Simulation summary

As₂CePd₂ in #139 was studied in r2SCAN meta-GGA, where its electrons per atom (filled shells, Ce 5d) equals 2.1, its band centre from the Fermi level (filled shells, Ce 5d) equals -2.94 eV, its electrons per atom (filled shells, Ce 4f) equals 1.2, its band centre from the Fermi level (filled shells, Ce 4f) equals -0.61 eV, its electrons per atom (filled shells, Pd 4d) equals 9.3 and its band centre from the Fermi level (filled shells, Pd 4d) equals -3.43 eV.

Within r2SCAN meta-GGA, AlCrIr₂ in #139 is found to have a reflectance (450 nm) of 57 %, a reflectance (550 nm) of 57 %, a reflectance (633 nm) of 56 % and a reflectance (650 nm) of 56 %.

AlMgSr₂ in #225 was studied in r2SCAN meta-GGA, where its absorption of a small sphere in water (400 to 700 nm) equals 27 μm²/μm³ and its absorption of a small sphere in water (700 to 1350 nm) equals 8.0 μm²/μm³.

CaGeSe₂ in #123 was studied in r2SCAN meta-GGA, where its bulk over shear modulus equals 1.60, its longitudinal sound speed equals 4.75 km/s, its transverse sound speed equals 2.78 km/s, its mean sound speed equals 3.08 km/s, its Debye temperature equals 316 K and its minimum lattice thermal conductivity equals 0.68 W/(m K).

Ca2NiTaO6 in P21/m was studied in r²SCAN+U, where its states at the Fermi level equals 0.17 per eV per atom.

Sc5HfIn4 in P4/mmm was studied in r2SCAN meta-GGA, where its nearest neighbours (Sc–In) equals 3.12 Å, its nearest neighbours (Hf–Hf) equals 3.18 Å and its nearest neighbours (Sc–Sc) equals 3.18 Å.

Ag₆YZr in #25 was studied in r2SCAN meta-GGA, where its electrons per atom (filled shells, Y 4d) equals 2.3, its band centre from the Fermi level (filled shells, Y 4d) equals -2.46 eV, its electrons per atom (filled shells, Zr 4d) equals 3.2, its band centre from the Fermi level (filled shells, Zr 4d) equals -2.03 eV, its electrons per atom (filled shells, Ag 4d) equals 9.8 and its band centre from the Fermi level (filled shells, Ag 4d) equals -5.15 eV.

Within r²SCAN shifted to the HSE06 gap, ordered Sr₂CuW₀.₅Mo₀.₅O₆ in #83 is found to have a refractive index at 589 nm (across c) of 2.33 and a refractive index at 589 nm (along c) of 2.10.

Within r2SCAN meta-GGA, Al₂₃Gd₄Ni₆ in #12 is found to have a log moment slope with log volume of 0.05 and a hydrostatic bulk modulus of 104 GPa.

AuCZr₂ in #63 was studied in r2SCAN meta-GGA, where its interband ε2 (3 eV) equals 12 and its interband ε2 (5 eV) equals 9.3.

Within r2SCAN meta-GGA, Ta₇W in #166 is found to have an interband ε2 (0.5 eV) of 40, an interband ε2 (0.75 eV) of 13, an interband ε2 (1 eV) of 7.6, an interband ε2 (1.25 eV) of 7.2, an interband ε2 (1.5 eV) of 7.6 and an interband ε2 (2 eV) of 9.2.

Within r²SCAN shifted to the HSE06 gap, Al₂GeS₄ in #12 is found to have a calculated onset above band gap of 1.21 eV, an onset of direct absorption at 10 per μm of 2.39 eV, a direct absorption at 589 nm of 0.25 per μm and an efficiency of an ideal solar cell 0.5 μm thick by direct absorption of 6.6 %.

CuInHfSe3 in P21/m was studied in r2SCAN meta-GGA, where its calculated least direct gap equals 0.74 eV and its calculated band gap with spin-orbit coupling equals 0.64 eV.

CSc₂Sn₂Y₂ in #139 was studied in r2SCAN meta-GGA, where its field gradient Vzz (Sn) equals -1.38 ×10²¹ V/m², its field gradient's asymmetry (Sn) equals 0.00, its field gradient Vzz (C) equals 0.70 ×10²¹ V/m² and its field gradient's asymmetry (C) equals 0.00.

Within r2SCAN meta-GGA, Ca2Pd4GeSb3 in P-4m2 is found to have a resistivity times mean free path along worst axis of 18.7 ×10⁻¹⁶ Ω m².

Within r²SCAN with spin–orbit coupling, Bi₂InO₆Sc in #146 is found to have a valence spin splitting of 0.00 meV, a conduction spin splitting of 240 meV and a conduction spin splitting coefficient α of 0.95 eV Å.

GaNNb₃ in #63 was studied in r2SCAN meta-GGA, where its energy of formation equals -0.81 eV/atom.

Within r2SCAN meta-GGA, Ir₃NiP₄Y₂ in #115 is found to have an electrons per atom (filled shells, P 3p) of 3.6 and a band centre from the Fermi level (filled shells, P 3p) of -5.26 eV.

CuGa₂Mg₈ in #12 was studied in r2SCAN meta-GGA, where its permittivity at 633 nm (ε1) equals -23 and its permittivity at 633 nm (ε2) equals 31.

The 155Gd Mössbauer spectrum of Gd₂Mg₃PdRh₂Y in #38 was studied in r2SCAN meta-GGA, where its isomer shift against a source in SmPd3 (Gd) equals 0.16 mm/s, its quadrupole coupling (Gd) equals 2.00 mm/s, its field gradient Vzz (Gd) equals 4.55 ×10²¹ V/m² and its field gradient's asymmetry (Gd) equals 0.63.

Within r²SCAN+rVV10, C16H14INS in P-1 is found to have an energy above hull of 187 meV/atom, a cohesive energy of 5.01 eV/atom, a density of 1.76 g/cm³ and a formation energy with spin-orbit coupling of 0.000 eV/atom.

Ir₆ScTa in #123 was studied in r2SCAN meta-GGA, where its energy of formation equals -0.72 eV/atom.

Within r2SCAN meta-GGA, ScNi4Cu8 in I4/mmm is found to have an interband ε2 (3 eV) of 12 and an interband ε2 (5 eV) of 6.0.

Within r²SCAN+U, F₄KMnRb in #107 is found to have an electron density of states mass of 0.52 m_e, an effective density of conduction states at 300 K of 9.5e+18 per cm³, a distance to the next conduction band of its spin of 1.60 eV, a hole mass of 39 m_e, a hole density of states mass of 22 m_e and an effective density of valence states at 300 K of 2.6e+21 per cm³.

Within r2SCAN meta-GGA, CuMn₂Pt₉ in #123 is found to have a largest spin moment within a sphere of 4.06 μB.

GaMnPtRh in #47 was studied in r2SCAN meta-GGA, where its field gradient Vzz (Ga) equals -2.06 ×10²¹ V/m², its field gradient's asymmetry (Ga) equals 0.15, its quadrupole coupling size (Ga) equals 8.52 MHz and its highest NQR line (Ga) equals 4.27 MHz.

Within r2SCAN meta-GGA, La4Zn2O in I4/mmm is found to have a colour CIELAB (L*) of 82, a colour CIELAB (a*) of -5, a colour CIELAB (b*) of 3 and a colour CIELAB (C*) of 6.

Cl₆InLiTl₂ in #225 was studied in r²SCAN+rVV10, where its bulk over shear modulus equals 1.87, its longitudinal sound speed equals 3.31 km/s, its transverse sound speed equals 1.85 km/s, its mean sound speed equals 2.06 km/s, its Debye temperature equals 210 K and its minimum lattice thermal conductivity equals 0.46 W/(m K).

La2Pd4AlGe3 in P-4m2 was studied in r2SCAN meta-GGA, where its electrons per atom (filled shells, Al 3p) equals 2.0, its band centre from the Fermi level (filled shells, Al 3p) equals -2.92 eV, its electrons per atom (filled shells, Ge 4s) equals 1.4, its band centre from the Fermi level (filled shells, Ge 4s) equals -8.89 eV, its electrons per atom (filled shells, Ge 4p) equals 2.8 and its band centre from the Fermi level (filled shells, Ge 4p) equals -3.03 eV.

Within r²SCAN+rVV10, P₂PtRb₄ in #166 is found to have a mean Bader charge (Rb) of 0.74 e, a mean Bader charge (Pt) of -0.81 e and a mean Bader charge (P) of -1.08 e.

AsCuIrO₆ in #15 was studied in r²SCAN+U, where its volume equals 10.5 Å³/atom.

Ag₇In₂Sn₂ in #12 was studied in r2SCAN meta-GGA, where its field gradient Vzz (In) equals -7.41 ×10²¹ V/m², its field gradient's asymmetry (In) equals 0.78, its quadrupole coupling size (In) equals 138 MHz, its highest NQR line (In) equals 21.9 MHz, its field gradient Vzz (Sn) equals -7.35 ×10²¹ V/m² and its field gradient's asymmetry (Sn) equals 0.47.